Simulation summary

## cubic Sc2O3, aluminum incorporated on the scandium sublattice, charge -1, C1 but nearly S6 symmetry, atom: the defect's Al, with 6 O as neighbours
PBEsol at r2SCAN's lattice results
ω_E (stiffest axis, all other atoms clamped): 392 cm^-1

## wurtzite AlN (P63mc), Ga on Al's site next to O on N's site, charge -1, C1 but nearly Cs symmetry, atom: the defect's O, with 3 Al as neighbours
HSE06 at r2SCAN's lattice results
ω_E (stiffest axis, all other atoms clamped): 660 cm^-1

## cubic Y2O3, silicon–silicon defect pair (Si_Y–Si_Y), charge +2, C1 symmetry, atom: one of the defect's two Si, with 4 O as neighbours
r2SCAN results
ω_E (stiffest axis, all other atoms clamped): 603 cm^-1
middle principal Einstein frequency of the atom with the rest of the lattice held fixed: 595 cm^-1
single-atom vibrational frequency in the softest direction with all other atoms frozen: 557 cm^-1

## θ-Al2O3 (C2/m), Si on Al's site, charge +1, Cs symmetry, atom: the defect's Si, with 4 O as neighbours
RPBE at r2SCAN's lattice results
ω_E (stiffest axis, all other atoms clamped): 667 cm^-1

## 3C-SiC (F-43m), boron–hydrogen defect pair (B_Si–H_i), 3C polytype, charge 0, C3v symmetry, atom: the defect's B, with 1 H and 3 C as neighbours
r2SCAN results
ω_E (stiffest axis, all other atoms clamped): 719 cm^-1
middle principal Einstein frequency of the atom with the rest of the lattice held fixed: 717 cm^-1
single-atom vibrational frequency in the softest direction with all other atoms frozen: 616 cm^-1

## tetragonal GeO2, nitrogen–vacancy defect pair (N_O–V_O), charge +4, C1 but nearly Cs symmetry, atom: the defect's N, with 1 O and 2 Ge as neighbours
r2SCAN results
ω_E (stiffest axis, all other atoms clamped): 956 cm^-1
middle principal Einstein frequency of the atom with the rest of the lattice held fixed: 898 cm^-1
single-atom vibrational frequency in the softest direction with all other atoms frozen: 216 cm^-1

## zincblende SiGe (F-43m), phosphorus–phosphorus defect pair (P_Ge–P_Si), an ordered alloy, charge 0, C3v symmetry, atom: the defect's P nearest to Si, with 3 Si as neighbours
r2SCAN results
ω_E (stiffest axis, all other atoms clamped): 365 cm^-1
middle principal Einstein frequency of the atom with the rest of the lattice held fixed: 365 cm^-1
single-atom vibrational frequency in the softest direction with all other atoms frozen: 175 cm^-1

## cubic CaF2, oxygen–oxygen defect pair (O_F–O_F), charge +2, Cs but nearly C2v symmetry, atom: the other of the defect's two O, with 1 O and 4 Ca as neighbours
r2SCAN results
ω_E (stiffest axis, all other atoms clamped): 1080 cm^-1
middle principal Einstein frequency of the atom with the rest of the lattice held fixed: 273 cm^-1
single-atom vibrational frequency in the softest direction with all other atoms frozen: 158 cm^-1

## diamond cubic Si (Fd-3m), boron–cobalt defect pair (B_Si–Co_i), charge 0, C3v symmetry, atom: the defect's B, with 4 Si and 1 Co as neighbours
r2SCAN results
ω_E (stiffest axis, all other atoms clamped): 615 cm^-1
middle principal Einstein frequency of the atom with the rest of the lattice held fixed: 465 cm^-1
single-atom vibrational frequency in the softest direction with all other atoms frozen: 465 cm^-1

## 2H-WSe2, nitrogen incorporated on the selenium sublattice, 2H polytype, at the measured lattice, charge -1, C3v symmetry, atom: the defect's N, with 3 W as neighbours
r2SCAN results
ω_E (stiffest axis, all other atoms clamped): 569 cm^-1
middle principal Einstein frequency of the atom with the rest of the lattice held fixed: 565 cm^-1
single-atom vibrational frequency in the softest direction with all other atoms frozen: 560 cm^-1

## 2H-WS2, chlorine–hydrogen defect pair (Cl_S–H_i), 2H polytype, at the measured lattice, charge -1, Cs symmetry, atom: the defect's H, with 2 W and 1 Cl as neighbours
r2SCAN results
ω_E (stiffest axis, all other atoms clamped): 1345 cm^-1
middle principal Einstein frequency of the atom with the rest of the lattice held fixed: 1338 cm^-1
single-atom vibrational frequency in the softest direction with all other atoms frozen: 857 cm^-1

## ZB InP, silicon–hydrogen defect pair (Si_In–H_i), charge 0, C3v symmetry, atom: the defect's Si, with 1 H and 3 P as neighbours
r2SCAN results
ω_E (stiffest axis, all other atoms clamped): 365 cm^-1
middle principal Einstein frequency of the atom with the rest of the lattice held fixed: 364 cm^-1
single-atom vibrational frequency in the softest direction with all other atoms frozen: 364 cm^-1